{"formula": "vitreous SiO2", "case": "one H2 molecule, static geometry at the minimum-energy site of one simulation cell, centre 3.04 Å from the closest atom of the guest-free glass, closest contact H···O = 2.75 Å", "xc": "r2SCAN+rVV10", "remark": "a learned potential made the glass", "harmonic wavenumber of the guest with the glass held still (highest mode) [cm-1]": 4340, "harmonic wavenumber of the guest with the glass held still (2nd highest mode) [cm-1]": 310, "harmonic wavenumber of the guest with the glass held still (3rd highest mode) [cm-1]": 240, "harmonic wavenumber of the guest with the glass held still (4th highest mode) [cm-1]": 220, "harmonic wavenumber of the guest with the glass held still (5th highest mode) [cm-1]": 120}
{"formula": "porous organosilicate glass (SiCOH) with two methyl groups to three Si (modelled as Si27C18O45H54)", "case": "one N2 molecule, at one cell's bottleneck, centred 2.87 Å from the nearest atom of the undisturbed glass, closest contact N to H 2.90 Å, at the transition state", "xc": "r2SCAN+rVV10", "remark": "the glass is a bond-switching model; a lower path may be missing; the top is approximate, as no saddle converged", "harmonic wavenumber of the guest with the glass held still (highest mode) [cm-1]": 2500, "harmonic wavenumber of the guest with the glass held still (2nd highest mode) [cm-1]": 50, "harmonic wavenumber of the guest with the glass held still (3rd highest mode) [cm-1]": 40, "harmonic wavenumber of the guest with the glass held still (4th highest mode) [cm-1]": 40, "harmonic wavenumber of the guest with the glass held still (5th highest mode) [cm-1]": 30}
{"formula": "SiOCN glass (H atomic fraction 11%, model stoichiometry Si40O40N18C10H14)", "case": "one HCl molecule, static geometry at the minimum-energy site of one simulation cell, centre 2.79 Å from the closest atom of the guest-free glass, closest contact H···O = 1.88 Å", "xc": "r2SCAN+rVV10", "remark": "the glass is a bond-switching model; for the intact gas, which may also react with the glass", "harmonic wavenumber of the guest with the glass held still (highest mode) [cm-1]": 2620, "harmonic wavenumber of the guest with the glass held still (2nd highest mode) [cm-1]": 500, "harmonic wavenumber of the guest with the glass held still (3rd highest mode) [cm-1]": 380, "harmonic wavenumber of the guest with the glass held still (4th highest mode) [cm-1]": 100, "harmonic wavenumber of the guest with the glass held still (5th highest mode) [cm-1]": 70, "harmonic wavenumber of the guest with the glass held still (6th highest mode) [cm-1]": 50}
{"formula": "FSG (SiOF) with 7 at.% F (modeled as Si36F8O68)", "case": "one HCl molecule, transition state with closest guest–host pair H···O at 1.80 Å, in one cell's bottleneck, bounded by a ring of 7 Si plus 7 O and centred 2.02 Å from the nearest atom of the glass without the guest", "xc": "r2SCAN+rVV10", "remark": "the glass is a bond-switching model", "harmonic wavenumber of the guest with the glass held still (highest mode) [cm-1]": 2730, "harmonic wavenumber of the guest with the glass held still (2nd highest mode) [cm-1]": 590, "harmonic wavenumber of the guest with the glass held still (3rd highest mode) [cm-1]": 390, "harmonic wavenumber of the guest with the glass held still (4th highest mode) [cm-1]": 240, "harmonic wavenumber of the guest with the glass held still (5th highest mode) [cm-1]": 190}
{"formula": "SiN:H (amorphous, H content 20 at.%, model Si44N62H26)", "case": "one Ar atom, static geometry at the minimum-energy site of one simulation cell, centre 2.05 Å from the closest atom of the guest-free glass, closest contact Ar···H = 2.28 Å", "xc": "r2SCAN+rVV10", "remark": "the glass is a bond-switching model", "harmonic wavenumber of the guest with the glass held still (highest mode) [cm-1]": 190, "harmonic wavenumber of the guest with the glass held still (2nd highest mode) [cm-1]": 130, "harmonic wavenumber of the guest with the glass held still (3rd highest mode) [cm-1]": 80}